First-principles data

molybdenite (molybdenum disulfide) [P63/mmc], Na at the Mo position (Na_Mo), substitution level 1/18
functional: r2SCAN+rVV10
remark: doubtful: the moment doesn't fit the electron count, so bands are partly filled on this k-mesh
calculated gap between filled and empty levels: 0.000 eV

yttrium scandium nitride (YSc7N8) [P4/mmm], O at the N position (O_N) (site 2 of 5), x_O = 12.5%
functional: LDA
calculated gap between filled and empty levels: 0.000 eV

Ca3SiO [Imma], K at the Ca position (K_Ca) (11-fold site), substitution level 1/18
functional: r2SCAN+rVV10
calculated gap between filled and empty levels: 0.000 eV

tin germanide (SnGe15) [Amm2], neutral missing Ge atom (v_Ge) (site 8 of 11), 32-atom supercell
functional: LDA
calculated gap between filled and empty levels: 0.000 eV

CdHg5STe5 [Cm]
functional: optPBE-vdW
calculated gap between filled and empty levels: 0.000 eV

Sn2GeSi9 [P1], neutral Sn vacancy (next to 4 Si), 24-atom cell
functional: r2SCAN-L
calculated gap between filled and empty levels: 0.000 eV

lanthanum cobalt aluminum oxide (La2CoAlO6) [R-3], Mg at the Co position (Mg_Co), substitution level 1/4
functional: HSE06
calculated gap between filled and empty levels: 0.000 eV
net spin moment of the cell: 1 μB
largest spin moment on one atom: 0.045 μB

wurtzite InAs [P63mc], Ru substituting for In, 12.5% Ru
functional: HSE06
calculated gap between filled and empty levels: 0.000 eV

ZnTiSiO5 [Cc], In at the Zn position (In_Zn), substitution level 1/4
functional: DD-r2SCANH
calculated gap between filled and empty levels: 3.028 eV
net spin moment of the cell: 1 μB
largest spin moment on one atom: 0.761 μB

gallium aluminum arsenide (GaAl3As4) [Cm], Ge at the Ga position (Ge_Ga) (site 1 of 2), substitution level 1/4
functional: r2SCAN0
calculated gap between filled and empty levels: 0.000 eV

SrCuW2O8 [P-1]
functional: r2SCAN
remark: doubtful: two programs disagree under PBEsol
calculated gap between filled and empty levels: 1.028 eV

cesium rubidium silver arsenide (CsRb2Ag3As2) [R-3m], neutral missing As atom (v_As), 32-atom supercell
functional: HSE06
calculated gap between filled and empty levels: 0.000 eV

Cd6Zn2Se5Te3 [P3m1], P at the Se position (P_Se) (site 2 of 5), substitution level 1/15
functional: HSE06
calculated gap between filled and empty levels: 0.000 eV

Al6C3N2 [R-3m], Cu at the Al position (Cu_Al) (next to 3 C), x_Cu = 16.7%
functional: r2SCAN
calculated gap between filled and empty levels: 0.000 eV

Rb2PoCl6 [I4/m], vanadium at the Po position, substitution level 1/4
functional: DD-r2SCANH
calculated gap between filled and empty levels: 3.465 eV
net spin moment of the cell: 1 μB
largest spin moment on one atom: 1.064 μB

Hf3Ti2Se8Te2, S at the Se position (S_Se) (site 1 of 8) in a sheet, substitution level 1/16
functional: LDA
calculated gap between filled and empty levels: 0.000 eV

indium gallium aluminum antimonide (InGa3Al3Sb7) [R3m], Se at the Sb position (Se_Sb) (site 6 of 7), substitution level 1/28
functional: HSE06
calculated gap between filled and empty levels: 0.000 eV

GaSb (gallium antimonide), Ag at the Ga position (Ag_Ga), substitution level 1/16
functional: MS0
remark: doubtful: the cell isn't fully relaxed
calculated gap between filled and empty levels: 0.000 eV

delafossite AgInO2 [R-3m], V substituting for In, 1 in 7
functional: HSE06
calculated gap between filled and empty levels: 1.312 eV
net spin moment of the cell: 1.999 μB
largest spin moment on one atom: 1.870 μB

Ga5AlAs4Sb2 [Pmm2], neutral missing As atom (v_As) (site 2 of 4), 24-atom supercell
functional: PBEsol
calculated gap between filled and empty levels: 0.000 eV

In3Al4As4Sb3 [P1], neutral Sb-on-In antisite (Sb_In) (next to 4 Sb), 42-atom supercell
functional: HSE06
remark: doubtful: the k-points may have missed a band edge, or a crossing of bands
calculated gap between filled and empty levels: 0.377 eV

stannite-type Cu2HgSnSe4, Zr at the Cu position (Zr_Cu), substitution level 1/8
functional: HSE06
calculated gap between filled and empty levels: 0.000 eV

Co2As2O7 [P1], neutral As vacancy (site 1 of 2), 33-atom cell
functional: PBEsol
remark: not the ground state
calculated gap between filled and empty levels: 0.038 eV

indium gallium nitride (In5Ga2N7) [I-4m2], Sn at the In position (Sn_In) (site 1 of 3), x_Sn = 20%
functional: r2SCAN
calculated gap between filled and empty levels: 0.000 eV